First-principles data

compound  case  method  remark  result
a 4-atom Bi cluster on monolayer MoSe2  unreacted with the surface  HSE06+D3(BJ)//r2SCAN+rVV10  the same calculation in r2SCAN+rVV10 missed its lab check; the flat form isn't level  energy of the heaped or upright form relative to the flat-lying form -1.51 eV
vacant As site close to the coherent, pseudomorphic In0.5Ga0.5As/InP(001) interface  d_int = 9.6 Å in In0.5Ga0.5As (interface #2), 1NN shell: 2 Ga, 2 In  TASK  one site in one model; one charge is only metastable; the defect moves or rebonds away from this site; not converged with the cell's size; the same calculation in HSE06 missed its lab check  Fermi level position above the In0.5Ga0.5As VBM where the stable charge state changes between -1 and -3 1.02 eV; Fermi level position above the In0.5Ga0.5As VBM where the stable charge state changes between -2 and -3 0.94 eV
GaN(0001) slab with its topmost Ga atoms present as 75% Ga–OH and 25% Ga–H2O  band of the O-H stretch of weakly hydrogen-bonded OH bonded to Ga (the higher in wavenumber of 2 such; one mode per cell), 1.0 nm² per periodic cell  r2SCAN+rVV10  the slab has an unscreened polarization field  band position (harmonic approximation) 3778 cm⁻¹; harmonic wavenumber after deuteration (H → D) 2750 cm⁻¹
intermediate of the gas-phase ligand exchange Rh(hfac)(CO)2 + BH3 → RhH(CO)2 + BH2OC(CF3)(CHC(CF3)(O))  singlet, with both the old and the new bonds; hfac: hexafluoroacetylacetonate  ωB97X-D3(BJ)  -  entropy minus the summed entropies of the isolated reactants, all at 1 bar and 298 K -131.8 J/(mol K); d(Rh–B) of the additional bond between the reactants 2.36 Å; Rh-B Mayer bond order (extra bond between the reactants) 0.21; Hirshfeld group charge Q of the atoms originating from the first reactant 0.22 e